{"formula": "bulk AlF3", "sg": "R-3c", "case": "etch reaction AlF3(s) + 2 CO(g) → AlF3(CO)2(g)", "xc": "RPBE//r2SCAN+rVV10", "remark": "only r2SCAN+rVV10 has a lab check's verdict", "overall reaction energy per atom removed [eV]": 1.10}
{"formula": "chlorine-covered germanium (001) 2×1 surface", "case": "neutral C atom on Ge's site, lateral cell area of 1.28 nm²", "xc": "RPBE//r2SCAN+rVV10", "remark": "r2SCAN+rVV10 missed its lab check", "segregation energy from the ninth atomic layer to the top atomic layer (negative if favourable) [eV]": 0.14, "segregation energy from the ninth atomic layer to the second atomic layer (negative if favourable) [eV]": -0.42, "segregation energy from the ninth atomic layer to the third atomic layer (between the dimer rows) (negative if favourable) [eV]": 0.31, "segregation energy from the ninth atomic layer to the third atomic layer (under a dimer row) (negative if favourable) [eV]": -0.34, "segregation energy from the ninth atomic layer to the fourth atomic layer (between the dimer rows) (negative if favourable) [eV]": 0.23, "segregation energy from the ninth atomic layer to the fourth atomic layer (under a dimer row) (negative if favourable) [eV]": -0.29}
{"formula": "SiF4 + Zn(C2H5)2 → SiF3CH2CH3 + Zn(C2H5)F TS (ligand exchange, gas phase)", "case": "on the singlet potential energy surface", "xc": "ωB97X-D3(BJ)", "magnitude of the imaginary frequency [cm-1]": 69, "F-Zn distance (additional bond between the two reactants) [Å]": 2.30, "F-Zn Mayer bond order (additional bond between the two reactants)": 0.14, "total Hirshfeld charge on the first reactant's atoms [e]": -0.30}
{"formula": "zb-ZnO:Ti with Ti on 2.08% of cation sites and compensating cation vacancies on 2.08%", "case": "σ = 0, single SQS configuration, Zn46TiO48", "xc": "PBEsol", "remark": "not checked against measurements", "energy relative to the wurtzite phase [meV per formula unit]": 15.7}
{"formula": "tetragonal P4mm BaTiO3(001) ferroelectric capacitor with Pt(001) electrodes under short-circuit boundary conditions", "case": "thickness 17 cation planes, terminated by BaO, in-plane biaxial strain -1%, face-centered cubic platinum strained to match the ferroelectric, abrupt junctions, single-domain state", "xc": "RPBE on r2SCAN+rVV10 geometries", "remark": "not checked against measurements", "out-of-plane electric field in the film (negative if it opposes the polarization) [MV/cm]": 1.2}
{"formula": "Au", "sg": "Fm-3m", "case": "self-supporting film (orientation (100), thickness 0.41 nm), 2 monolayers, 300 K, transport along [011]", "xc": "PBEsol on rescaled r2SCAN geometries", "remark": "not checked against measurements", "ballistic conductance per width [G₀/nm]": 5.36, "ballistic conductance per cross-sectional area [×10¹⁵ S/m²]": 1.02, "ratio to the bulk's ballistic conductance per area": 1.11, "ratio to the bulk's conductivity (at the same constant relaxation time)": 1.14}
{"formula": "amorphous Al2O3 film surface with an areal OH density of 7.2/nm²", "case": "reaction C8H17S* → C8H16 + SH* at a full inhibitor layer of 1-octanethiol (bound by OctSH + OH* → C8H17S* + H2O; 4.5 per nm²), slab cell with a surface area of 1.11 nm²", "xc": "transition-state theory on optB88-vdW//r2SCAN+rVV10", "remark": "r2SCAN+rVV10 missed its lab check on layers' densities and losses; one patch of a glass that a learned potential made; the slab has a lower form; with estimated vibrations", "log10 of the rate constant of the forward reaction in s⁻¹ (250 °C)": -6.4}
{"formula": "amorphous 3:1:2 indium-gallium-zinc oxide", "case": "In atom (with a share of the trapped electrons; neighbours O at 2.11, 2.13 and 2.25 Å; nearest metal Zn at 2.76 Å; 2.4 Å from the defect) at interstitial H (charge -1; as a hydroxyl; nearest metals Zn at 2.2 Å, In at 2.4 Å, In at 2.6 Å, In at 2.7 Å and Ga at 3.0 Å)", "xc": "LAK on r2SCAN geometries", "remark": "such values missed their lab check, which had only other elements; a learned potential made the glass; metals trap two of the electrons, and in HSE06 such forms are almost never as stable as charge +1", "quadrupole coupling C_Q of ¹¹⁵In [MHz]": -419, "field-gradient asymmetry η": 0.48}
{"formula": "gaseous Mo(tBu)F5", "case": "name: (tert-butyl)pentafluoromolybdenum", "xc": "ωB97X-D3(BJ)", "largest F-Mo-F angle [degrees]": 153}
{"formula": "gas-phase reaction Lu(OtBu)3 → Lu(OH)(OtBu)2 + Me2C=CH2", "xc": "ωB97M(2)//PBE0-D3(BJ)", "remark": "not checked against measurements", "activation enthalpy at 298 K (one step) [kJ/mol]": 272.6}
{"formula": "aqueous cleavage of the Si-Br bond of Si(SiH3)3-Br (a cluster model of silicon after a halogen's etch) by water (helped by F⁻)", "case": "3 extra explicit H2O, [etchant] = 1 M, associative pathway", "xc": "LC-ωPBE-D3(BJ)/SMD//B3LYP-D4", "remark": "this method missed its lab check; rough, as its top isn't a saddle", "Gibbs energy barrier at 25 °C (largest rise from the reactants or any minimum reached first) [kJ/mol]": 31.0, "log10 of the Eyring rate per bond in s⁻¹ (25 °C, 1 mol/L of etchant)": 7.4}
{"formula": "InP", "case": "aluminum dopant on an indium site (Al_In), neutral defects at 1e20 cm⁻³", "xc": "r2SCAN + T-matrix and Boltzmann transport", "remark": "this method missed its lab check", "lattice thermal conductivity at 200 K [W/(m K)]": 46.8, "lattice thermal conductivity at 400 K [W/(m K)]": 25.8, "lattice thermal conductivity at 600 K [W/(m K)]": 17.0}